{"compound": "orthorhombic LaMnO₃", "method": "r2SCAN, for the best-conducting or the mean polarisation", "energy of the lowest plasmon for the best-conducting or the mean polarisation [eV]": 1.87}
{"compound": "LiCd₂", "space_group": "No. 180", "method": "r2SCAN, for the best-conducting or the mean polarisation", "energy of the lowest plasmon for the best-conducting or the mean polarisation [eV]": 8.31}
{"compound": "Ca₄Pd", "space_group": "No. 139", "method": "r2SCAN, for the best-conducting or the mean polarisation", "remark": "above a zero of ε1 at 4.25 eV that is too damped to count", "energy of the lowest plasmon for the best-conducting or the mean polarisation [eV]": 7.30}
{"compound": "Sr3LaO4", "space_group": "I4/mmm", "method": "r2SCAN, for the best-conducting or the mean polarisation", "energy of the lowest plasmon for the best-conducting or the mean polarisation [eV]": 1.87}
{"compound": "Rb₃AgAu₃", "space_group": "No. 44", "method": "r2SCAN, for the best-conducting or the mean polarisation", "energy of the lowest plasmon for the best-conducting or the mean polarisation [eV]": 1.12}
{"compound": "Cu₈Al₂Si", "space_group": "No. 12", "method": "r2SCAN, for the best-conducting or the mean polarisation", "energy of the lowest plasmon for the best-conducting or the mean polarisation [eV]": 17.54}
{"compound": "Ba₃AgBi₄O₁₂", "space_group": "No. 229", "method": "r2SCAN, for the best-conducting or the mean polarisation", "energy of the lowest plasmon for the best-conducting or the mean polarisation [eV]": 1.84}
{"compound": "rock-salt YTe", "space_group": "Fm-3m", "method": "r2SCAN, for the best-conducting or the mean polarisation", "remark": "above a zero of ε1 at 2.34 eV that is too damped to count", "energy of the lowest plasmon for the best-conducting or the mean polarisation [eV]": 16.08}
{"compound": "YCuAsO", "space_group": "No. 129", "system": "wavelength: 1064, thickness: 10", "method": "r2SCAN, for the best-conducting or the mean polarisation", "energy of the lowest plasmon for the best-conducting or the mean polarisation [eV]": 1.78}
{"compound": "LiHf₃N₄", "space_group": "No. 139", "method": "r2SCAN, for the best-conducting or the mean polarisation", "energy of the lowest plasmon for the best-conducting or the mean polarisation [eV]": 1.98}
{"compound": "K2TlW2Mo2O12", "space_group": "P-4m2", "method": "r2SCAN, for the best-conducting or the mean polarisation", "energy of the lowest plasmon for the best-conducting or the mean polarisation [eV]": 1.85}
{"compound": "CsYAgTe₃", "space_group": "No. 63", "method": "r2SCAN, for the best-conducting or the mean polarisation", "energy of the lowest plasmon for the best-conducting or the mean polarisation [eV]": 1.61}
{"compound": "PtTe₃", "space_group": "No. 230", "method": "r2SCAN+rVV10, for the best-conducting or the mean polarisation", "remark": "above a zero of ε1 at 6.91 eV that is too damped to count", "energy of the lowest plasmon for the best-conducting or the mean polarisation [eV]": 18.51}
{"compound": "Li₅ZnSi₂", "space_group": "No. 122", "method": "r2SCAN, for the best-conducting or the mean polarisation", "energy of the lowest plasmon for the best-conducting or the mean polarisation [eV]": 1.64}
{"compound": "La₃Al₂I₄", "space_group": "No. 164", "method": "r2SCAN, for the best-conducting or the mean polarisation", "remark": "above a zero of ε1 at 0.91 eV that is too damped to count", "energy of the lowest plasmon for the best-conducting or the mean polarisation [eV]": 10.50}
{"compound": "Sm₂RhAg", "space_group": "No. 225", "method": "r2SCAN, for the best-conducting or the mean polarisation", "remark": "above a zero of ε1 at 1.83 eV that is too damped to count", "energy of the lowest plasmon for the best-conducting or the mean polarisation [eV]": 10.04}
{"compound": "LaTa2O6", "space_group": "Pnma", "method": "r2SCAN, for the best-conducting or the mean polarisation", "energy of the lowest plasmon for the best-conducting or the mean polarisation [eV]": 1.86}
{"compound": "Y5Ge2Te2", "space_group": "Cmce", "method": "r2SCAN, for the best-conducting or the mean polarisation", "remark": "above a zero of ε1 at 0.43 eV that is too damped to count", "energy of the lowest plasmon for the best-conducting or the mean polarisation [eV]": 15.58}
{"compound": "Y2HfN3", "space_group": "C2/m", "method": "r2SCAN, for the best-conducting or the mean polarisation", "energy of the lowest plasmon for the best-conducting or the mean polarisation [eV]": 2.10}
{"compound": "Nd₃GeS₂", "space_group": "No. 71", "method": "r2SCAN, for the best-conducting or the mean polarisation", "remark": "above a zero of ε1 at 1.13 eV that is too damped to count", "energy of the lowest plasmon for the best-conducting or the mean polarisation [eV]": 13.68}
{"compound": "Sn₄As₃", "space_group": "No. 166", "method": "r2SCAN, for the best-conducting or the mean polarisation", "remark": "above a zero of ε1 at 0.79 eV that is too damped to count", "energy of the lowest plasmon for the best-conducting or the mean polarisation [eV]": 15.62}
{"compound": "LuC", "space_group": "No. 225", "system": "wavelength: 633, thickness: 10", "method": "r2SCAN, for the best-conducting or the mean polarisation", "energy of the lowest plasmon for the best-conducting or the mean polarisation [eV]": 3.11}
{"compound": "Sr₄V₃C₃Cl₄F₄", "space_group": "No. 63", "system": "wavelength: 555, thickness: 200", "method": "r2SCAN, for the best-conducting or the mean polarisation", "remark": "above a zero of ε1 at 1.28 eV that is too damped to count", "energy of the lowest plasmon for the best-conducting or the mean polarisation [eV]": 16.51}
{"compound": "Y₂NBr₂", "space_group": "No. 164", "method": "r2SCAN, for the best-conducting or the mean polarisation", "remark": "above a zero of ε1 at 1.84 eV that is too damped to count", "energy of the lowest plasmon for the best-conducting or the mean polarisation [eV]": 11.70}
{"compound": "SnMoO₂", "space_group": "No. 12", "method": "r2SCAN, for the best-conducting or the mean polarisation", "remark": "above a zero of ε1 at 4.54 eV that is too damped to count", "energy of the lowest plasmon for the best-conducting or the mean polarisation [eV]": 12.04}
{"compound": "SrMg3Ag2", "space_group": "P6/mmm", "method": "r2SCAN, for the best-conducting or the mean polarisation", "energy of the lowest plasmon for the best-conducting or the mean polarisation [eV]": 9.12}
{"compound": "BSb3N", "space_group": "P321", "method": "r2SCAN, for the best-conducting or the mean polarisation", "remark": "above a zero of ε1 at 0.41 eV that is too damped to count", "energy of the lowest plasmon for the best-conducting or the mean polarisation [eV]": 12.04}
{"compound": "CaBiTiNbO₆", "space_group": "No. 146", "method": "r2SCAN, for the best-conducting or the mean polarisation", "remark": "above a zero of ε1 at 1.63 eV that is too damped to count", "energy of the lowest plasmon for the best-conducting or the mean polarisation [eV]": 11.92}
{"compound": "LaB₂C₂", "space_group": "No. 127", "method": "r2SCAN, for the best-conducting or the mean polarisation", "energy of the lowest plasmon for the best-conducting or the mean polarisation [eV]": 1.54}
{"compound": "CoFe₃Al₈N₁₂", "space_group": "No. 156", "system": "wavelength: 555, thickness: 200", "method": "r2SCAN, for the best-conducting or the mean polarisation", "remark": "above a zero of ε1 at 0.18 eV that is too damped to count", "energy of the lowest plasmon for the best-conducting or the mean polarisation [eV]": 21.89}
{"compound": "RuVO₄", "space_group": "No. 65", "method": "r2SCAN, for the best-conducting or the mean polarisation", "remark": "above a zero of ε1 at 1.79 eV that is too damped to count", "energy of the lowest plasmon for the best-conducting or the mean polarisation [eV]": 10.39}
{"compound": "Mg2VCO2", "space_group": "I4/mmm", "method": "r2SCAN, for the best-conducting or the mean polarisation", "remark": "above a zero of ε1 at 1.63 eV that is too damped to count", "energy of the lowest plasmon for the best-conducting or the mean polarisation [eV]": 22.26}